First-principles data

Compound & Space group & System & Theory & Remark & Result \\
\hline
Al3Ir & P63/mmc & (10-10) top surface, current in that plane and perpendicular to [-12-10], single crystal with fully diffuse surfaces & r2SCAN + a Boltzmann size-effect model & not checked against measurements; its bulk resistivity comes from a calculation that missed its lab check; the lattice has imaginary phonons at 295 K in one or more functionals & resistivity at 295 K for a film thickness of 5 nm 65.1 micro-ohm cm; resistivity at 295 K for a film thickness of 10 nm 51.8 micro-ohm cm; resistivity at 295 K for a film thickness of 20 nm 42.8 micro-ohm cm \\
Cu3Au-type TaIr$_3$ & - & (111) top surface, current along [10-1], single crystal with fully diffuse surfaces & r2SCAN + a Boltzmann size-effect model & not checked against measurements; its bulk resistivity comes from a calculation that missed its lab check & resistivity at 295 K for a film thickness of 5 nm 20.8 micro-ohm cm; resistivity at 295 K for a film thickness of 10 nm 14.8 micro-ohm cm; resistivity at 295 K for a film thickness of 20 nm 11.4 micro-ohm cm \\
CuBe2 & Fd-3m & (111) top surface, current along [10-1], single crystal with fully diffuse surfaces & r2SCAN + a Boltzmann size-effect model & not checked against measurements; its bulk resistivity comes from a calculation that missed its lab check & resistivity at 295 K for a film thickness of 5 nm 13.8 micro-ohm cm; resistivity at 295 K for a film thickness of 10 nm 9.78 micro-ohm cm; resistivity at 295 K for a film thickness of 20 nm 7.43 micro-ohm cm \\
delta-dinickel silicide & - & (110) top surface, current in that plane and perpendicular to [1-10], single crystal with fully diffuse surfaces & r2SCAN + a Boltzmann size-effect model & not checked against measurements; its bulk resistivity comes from a calculation that missed its lab check & resistivity at 295 K for a film thickness of 5 nm 32.7 micro-ohm cm; resistivity at 295 K for a film thickness of 10 nm 26.4 micro-ohm cm; resistivity at 295 K for a film thickness of 20 nm 23.2 micro-ohm cm \\
Ru$_2$Al$_3$ & I4/mmm & averaged over orientations, single crystal with fully diffuse surfaces & r2SCAN + a Boltzmann size-effect model & not checked against measurements; its bulk resistivity comes from a calculation that missed its lab check & resistivity at 295 K for a film thickness of 5 nm 31.1 micro-ohm cm; resistivity at 295 K for a film thickness of 10 nm 21.9 micro-ohm cm; resistivity at 295 K for a film thickness of 20 nm 16.7 micro-ohm cm; resistivity at 295 K for a film thickness of 50 nm 13.4 micro-ohm cm \\
half-Heusler MgPdSb & F-43m & (111) top surface, current in that plane and perpendicular to [10-1], single crystal with fully diffuse surfaces & r2SCAN + a Boltzmann size-effect model & not checked against measurements; its bulk resistivity comes from a calculation that missed its lab check & resistivity at 295 K for a film thickness of 5 nm 23.2 micro-ohm cm; resistivity at 295 K for a film thickness of 10 nm 16.5 micro-ohm cm; resistivity at 295 K for a film thickness of 20 nm 13.2 micro-ohm cm \\
tetragonal molybdenum disilicide & - & (101) top surface, current along [010], single crystal with fully diffuse surfaces & r2SCAN + a Boltzmann size-effect model & not checked against measurements; its bulk resistivity comes from a calculation that missed its lab check & resistivity at 295 K for a film thickness of 5 nm 73.9 micro-ohm cm; resistivity at 295 K for a film thickness of 10 nm 48.9 micro-ohm cm; resistivity at 295 K for a film thickness of 20 nm 34.5 micro-ohm cm \\
calcium nickel nitride & P4$_2$/mmc & (111) top surface, current in that plane and perpendicular to [1-10], single crystal with fully diffuse surfaces & r2SCAN + a Boltzmann size-effect model & not checked against measurements; its bulk resistivity comes from a calculation that missed its lab check & resistivity at 295 K for a film thickness of 5 nm 546 micro-ohm cm; resistivity at 295 K for a film thickness of 10 nm 337 micro-ohm cm; resistivity at 295 K for a film thickness of 20 nm 221 micro-ohm cm \\